Calculated properties

At the r2SCAN level, Pd8Pt2Cu [C2/m] shows a magnetization of 0.17 T and a spin polarization of the density of states at the Fermi level of -30 %.
According to r2SCAN, Eu3SiO6 [Cmc21, #36] has a magnetization of 1.55 T and a spin polarization of the density of states at the Fermi level of 100 %.
At the r2SCAN level, VPd14Zn [P4/mmm, #123] shows a magnetization of 0.021 T and a spin polarization of the density of states at the Fermi level of 33 %.
According to r2SCAN, Fe7Ir [P4/mmm, #123] has a magnetization of 2.37 T and a spin polarization of the density of states at the Fermi level of -55 %.
According to r2SCAN+U, Ca9Y3Co4O24 [P1] has a magnetization of 0.21 T.
According to r2SCAN+U, CaLaCrSnO6 [Pc] has a magnetization of 0.29 T.
At the r2SCAN level, EuI3O9 [P21/c, #14] shows a magnetization of 0.35 T.
According to r2SCAN, Y3CoSi2 [Pnma, #62] has a magnetization of 0.009 T and a spin polarization of the density of states at the Fermi level of 62 %.
At the r2SCAN level, Na4AgPu3S8 [R-3m, #166] shows a magnetization of 0.42 T and a spin polarization of the density of states at the Fermi level of 100 %.
At the r2SCAN+rVV10 level, C30H22Cl4CuN8O4 [P-1] shows a magnetization of 0.016 T.
At the r2SCAN+U+rVV10 level, KSrMnCl6 [C2/c] shows a magnetization of 0.18 T.
According to r2SCAN, Cu3OF5 [P1, #1] has a magnetization of 0.12 T and a spin polarization of the density of states at the Fermi level of -45 %.
At the r2SCAN level, WNiRh6 [C2/m, #12] shows a magnetization of 0.078 T and a spin polarization of the density of states at the Fermi level of -9 %.
According to r2SCAN+U, Ni3(PO4)2 [Cmce] has a magnetization of 0.19 T.
At the r2SCAN+rVV10 level, CsRb2PuCl5 [Immm, #71] shows a magnetization of 0.21 T and a spin polarization of the density of states at the Fermi level of 76 %.
At the r2SCAN+U+rVV10 level, Cr(HSeO3)(SeO3)·2H2O [Pc, #7] shows a magnetization of 0.21 T.
According to r2SCAN, La2CdRhO6 [P21/c, #14] has a magnetization of 0.086 T.
At the r2SCAN level, La3GdHf4O14 [R-3m, #166] shows a magnetization of 0.27 T.
At the r2SCAN level, V5Mo4Mn [P4/mmm] shows a magnetization of 0.031 T and a spin polarization of the density of states at the Fermi level of 5 %.
At the r2SCAN level, La3Mg2Pd6 [Im-3m, #229] shows a magnetization of 0.057 T and a spin polarization of the density of states at the Fermi level of 4 %.
According to r2SCAN, SrBi3Ru4O14 [C2, #5] has a magnetization of 0.028 T and a spin polarization of the density of states at the Fermi level of 14 %.
At the r2SCAN level, Hf2V3Fe [R-3m, #166] shows a magnetization of 0.085 T and a spin polarization of the density of states at the Fermi level of -55 %.
At the r2SCAN+U level, PaPu4O10 [I4/m] shows a magnetization of 0.99 T and a spin polarization of the density of states at the Fermi level of 100 %.
At the r2SCAN level, Y12Al7As [I4/mcm, #140] shows a magnetization of 0.024 T and a spin polarization of the density of states at the Fermi level of 7 %.
At the r2SCAN+rVV10 level, CsCeP2S6 [P21/c, #14] shows a magnetization of 0.022 T.
According to r2SCAN, Ba3MgPt2O9 [P63/mmc, #194] has a magnetization of 0.11 T and a spin polarization of the density of states at the Fermi level of -89 %.
According to r2SCAN, Sc7Pt2S2 [Imm2] has a magnetization of 0.027 T and a spin polarization of the density of states at the Fermi level of 2 %.
At the r2SCAN level, LiAgIrF6 [C2/c, #15] shows a magnetization of 0.095 T.
According to r2SCAN+rVV10, Sr2GaGeSe5 [Cmc21, #36] has a magnetization of 0.014 T and a spin polarization of the density of states at the Fermi level of -8 %.
According to r2SCAN, Ti3Fe2Co [P4/mmm, #123] has a magnetization of 0.16 T and a spin polarization of the density of states at the Fermi level of 55 %.
According to r2SCAN, EuAcPd4 [F-43m, #216] has a magnetization of 0.69 T and a spin polarization of the density of states at the Fermi level of -6 %.
According to r2SCAN, C36 ScFe2 has a magnetization of 0.90 T and a spin polarization of the density of states at the Fermi level of -39 %.